With r2SCAN, we obtain for triclinic Sc3Ge6SbTe12 (space group P-1) a r2SCAN electronic dielectric constant of 19.42.
Calculations on triclinic Ba3HgMn4(SO4)8 (space group P1) with r2SCAN+U yield a heat of formation of -2.0 eV atom⁻¹.
Calculations on rhombohedral GaZr4N4 (space group R3m) with r2SCAN yield an average volume per atom of 13 Å3/atom.
With r2SCAN, we obtain for Bergman phase Mg8Zn9Al3 a heat of formation of -0.1 eV atom⁻¹.
Calculations on zinc-blende boron monophosphide with the study of doping limits (r2SCAN, against HSE06's band edges) yield an E_pin(p-type) − E_VBM of -0.94 eV and an E_CBM − E_pin for n-type doping of -1.01 eV.
Calculations on the (110) surface of monoclinic AgZn3Pd(PO4)3 (space group C2/c) (slab: large) with the study of adsorption in HSE06 (starting from r2SCAN+rVV10's structures) yield a CO adsorption energy (HSE06) of -0.81 eV.
Calculations on monoclinic Mo3MnSi8 (space group C2/m) with r2SCAN yield a shear modulus μ of 175 GPa and a Young's modulus of elasticity of 409 GPa.
With r2SCAN, we obtain for cubic CoAl2 (space group Fd-3m) a bulk modulus B of 144 GPa.
Calculations on the (113) surface of orthorhombic TiTa3Si2 (space group Cmmm) with r2SCAN yield a surface energy per unit area of 2.6 J m⁻².
Calculations on the (001) surface of tetragonal ScTa4C4 (space group I4/m) with the study of adsorption in HSE06 (starting from r2SCAN's structures) yield a HSE06-calculated oxygen adsorption energy ΔE_O of -1.82 eV.
With r2SCAN, we obtain for tetragonal Pt4Si (space group I4_1/amd) a calculated VBM–CBM gap of 0.0 eV.
Calculations on Ag4TiSn3Te8 (space group R-3m) with r2SCAN yield a heat of formation of -0.3 eV atom⁻¹.
Calculations on hexagonal TiTa4N5 (space group P6_3/mmc) with r2SCAN yield a magnetic moment of 0.0 μ_B/atom.
With HSE06, we obtain for cubic germanium disulphide (space group Fd-3m) a calculated direct gap Eg^dir of 1.36 eV.
Calculations on weberite-type calcium pyroantimonate with r2SCAN yield a magnetic moment of 0.0 μ_B/atom.
With r2SCAN+rVV10, we obtain for orthorhombic BaMg2Pt (space group Cmcm) a magnetic moment of 0.0 μ_B/atom.
Calculations on Y2MgNiO6 (space group P21/c) with r2SCAN yield a calculated VBM–CBM gap of 1.9 eV.
With r2SCAN+rVV10, from the elastic constants, we obtain for rhombohedral Sn2SbTe (space group R-3m) a compressional wave speed in the polycrystal of 3.35 km/s, a polycrystalline transverse sound velocity of 1.58 km/s and a ΘD (elastic) of 167 K.
Calculations on vaterite lutetium orthoborate (space group C2/c) with r2SCAN+U ΔSCF, scaled to measurement yield an estimated E_abs (Ce³⁺, lowest 4f→5d) of 3.39 eV.
Calculations on cubic ordered LaAs0.25P0.75 (space group Pm-3m) with r2SCAN+rVV10 yield a magnetic moment of 0.0 μ_B/atom.
With r2SCAN+rVV10, we obtain for monoclinic Pb2Ti3O8 (space group C2/m) a shear modulus μ of 41 GPa and a Young's modulus of elasticity of 107 GPa.
With r2SCAN, we obtain for AlW2O6 (space group P-1) a heat of formation of -2.5 eV atom⁻¹.
With r2SCAN, we obtain for tetragonal Sr5Ti4TaN10 (space group P4/n) a shear modulus μ of 47 GPa and a Young's modulus of elasticity of 126 GPa.
Calculations on monoclinic diarsenic tritelluride (space group C2) with r2SCAN+rVV10 yield a calculated VBM–CBM gap of 0.3 eV. Experiment gives As2Te3 (monoclinic, C2/m) a band gap of 1.0 eV (0 K).
With r2SCAN, we obtain for LaLuO3 (space group R3c) a shear modulus μ of 64 GPa and a Young's modulus of elasticity of 166 GPa.
With HSE06, we obtain for cubic Ge3Ta4O16 (space group I-43m) a calculated direct gap Eg^dir of 6.07 eV, a theoretical density of 6.99 g/cm3 and a formation energy ΔEcp relative to the most competing phases of 41 meV/atom.
Calculations on monoclinic NaFeAs2O7 (space group C2) with r2SCAN+U yield a heat of formation of -1.7 eV atom⁻¹.
Calculations on tetragonal Ni2CuZn2Ga (space group P4/mmm) with r2SCAN yield a magnetic moment of 0.0 μ_B/atom.
Calculations on the (312) surface of orthorhombic Sc2Hf2ZrSi3 (space group Cmcm) with r2SCAN yield a work function φ of 3.7 eV.
Calculations on CS2 (space group Cmce) with r2SCAN+rVV10 yield a theoretical density of 1.67 g/cm3, a formation energy ΔEcp relative to the most competing phases of 303 meV/atom and a cohesion energy of 4.30 eV atom⁻¹. In experiments on it, the density is 1.554 g/cm³.
Calculations on LaCoGe (space group P213) with r2SCAN yield a theoretical density of 7.26 g/cm3, a formation energy ΔEcp relative to the most competing phases of 105 meV/atom, a cohesion energy of 4.71 eV atom⁻¹ and a Fermi-level density of states of 0.40 per eV per atom.
Calculations on orthorhombic Li5Ga4Al11O10N10 (space group Pmc2_1) with HSEsol yield a calculated direct gap Eg^dir of 5.05 eV, a calculated band gap with SOC of 5.05 eV, a theoretical density of 3.69 g/cm3 and a formation energy ΔEcp relative to the most competing phases of 53 meV/atom.